First-principles data

At the r2SCAN+rVV10, without spin-orbit coupling, averaged at 300 K, over all directions level, BiTiRuO6 in #149 shows an average hole effective mass of 0.61 mₑ. At the r2SCAN+rVV10, without spin-orbit coupling, averaged at 300 K, over all directions level, NaTlBi2Ti2O8 in #4 shows an average hole effective mass of 0.98 mₑ. According to r2SCAN+rVV10, averaged at 300 K, Cd2(OH)2ClF in #26 has an average hole effective mass of 2.05 mₑ. According to r2SCAN, averaged at 300 K, over all directions, W18O53(O2) in P-1 has an average hole effective mass of 7.89 mₑ. At the r2SCAN, without spin-orbit coupling, averaged at 300 K, over all directions level, AlCrO3 in #161 shows an average hole effective mass of 5.02 mₑ. According to r2SCAN, without spin-orbit coupling, averaged at 300 K, over all directions, LaAgO2 in #166 has an average hole effective mass of 3.68 mₑ. According to r2SCAN+rVV10, without spin-orbit coupling, averaged at 300 K, over all directions, Rb3K(TeO3)2 in #147 has an average hole effective mass of 2.57 mₑ. At the r2SCAN+rVV10, without spin-orbit coupling, averaged at 300 K, over all directions level, BaB2Se6 in #64 shows an average hole effective mass of 0.71 mₑ. According to r2SCAN+rVV10, without spin-orbit coupling, averaged at 300 K, over all directions, anorpiment (arsenious sulfide) has an average hole effective mass of 1.31 mₑ. According to r2SCAN+rVV10, without spin-orbit coupling, averaged at 300 K, over all directions, Cd3Te2Se in #9 has an average hole effective mass of 0.65 mₑ. At the r2SCAN+rVV10, averaged at 300 K level, LiTiO(AsO4) in P21/c shows an average hole effective mass of 3.21 mₑ. At the r2SCAN+U, without spin-orbit coupling, averaged at 300 K, over all directions level, Ba4Mn4MoO3(PO4)(P2O7)3 in #1 (remark: or more) shows an average hole effective mass of 50.00 mₑ. According to r2SCAN+rVV10, averaged at 300 K, In2Ge2O7 in P21/c has an average hole effective mass of 3.10 mₑ. At the r2SCAN, averaged at 300 K, over all directions level, MgSnF6 (magnesium hexafluorostannate) in #148 shows an average hole effective mass of 12.05 mₑ. At the r2SCAN+rVV10, without spin-orbit coupling, averaged at 300 K, over all directions level, Na2SrTeI2 in P4/nmm shows an average hole effective mass of 0.68 mₑ. At the r2SCAN+rVV10, without spin-orbit coupling, averaged at 300 K, over all directions level, KBaBi(BO3)2 in #12 shows an average hole effective mass of 1.39 mₑ. According to r2SCAN+rVV10, averaged at 300 K, InGa2AlO6 in #33 has an average hole effective mass of 13.61 mₑ. According to a calculation of effective masses (r2SCAN on HSE06's structure, without spin-orbit coupling), Sr7Sn23Sb2O32 in #1 has an average hole effective mass of 6.54 mₑ, a lowest hole effective mass in any crystal direction of 2.46 mₑ, a hole density-of-states effective mass of 5.81 mₑ, a splitting between the top two valence bands at the VBM of 1.40 eV, a minimum energy spacing between the highest and second-highest valence bands near the band edge of 1.11 eV and a depth of the highest opposite-spin valence state below the valence band maximum of 0.00 eV. According to r2SCAN+rVV10, averaged at 300 K, Al2GeSb2SiO12 in #35 has an average hole effective mass of 1.50 mₑ. At the r2SCAN+rVV10, averaged at 300 K level, Dy3CdO2(BH4)2Br4F in #6 shows an average hole effective mass of 2.87 mₑ. According to r2SCAN, averaged at 300 K, over all directions, Li3Zn2Be2Al3S10 in P1 has an average hole effective mass of 1.71 mₑ. According to r2SCAN+rVV10, averaged at 300 K, Zn4Ta2O9 in #165 has an average hole effective mass of 1.61 mₑ. According to r2SCAN+rVV10, without spin-orbit coupling, averaged at 300 K, over all directions, Ba2SiS4 (barium orthothiosilicate) in #11 has an average hole effective mass of 0.93 mₑ. According to r2SCAN, without spin-orbit coupling, averaged at 300 K, over all directions, Y2GeO5 (yttrium oxyorthogermanate) in #15 has an average hole effective mass of 3.99 mₑ. According to r2SCAN+rVV10, averaged at 300 K, Zn3(BO3)2 (trizinc diborate) in #58 has an average hole effective mass of 1.51 mₑ. At the r2SCAN, averaged at 300 K, over all directions level, Li2MgGeS4 in #82 shows an average hole effective mass of 2.17 mₑ. According to r2SCAN+rVV10, without spin-orbit coupling, averaged at 300 K, over all directions, La2BiTaO7 in #63 has an average hole effective mass of 1.77 mₑ. At the r2SCAN, averaged at 300 K, over all directions level, Ba6In2O8(O2) in #87 shows an average hole effective mass of 10.00 mₑ. According to r2SCAN, without spin-orbit coupling, averaged at 300 K, over all directions, Sr16Ag2Zr3Ti11O48 in #1 has an average hole effective mass of 0.86 mₑ. According to r2SCAN+rVV10, without spin-orbit coupling, averaged at 300 K, over all directions, Cs3K(TeO3)2 in #150 has an average hole effective mass of 2.76 mₑ. According to r2SCAN+rVV10, without spin-orbit coupling, averaged at 300 K, over all directions, Ba2CaMoO6 in #87 has an average hole effective mass of 2.99 mₑ. According to r2SCAN+U, without spin-orbit coupling, averaged at 300 K, over all directions, HfV4O6 in #62 has an average hole effective mass of 8.13 mₑ.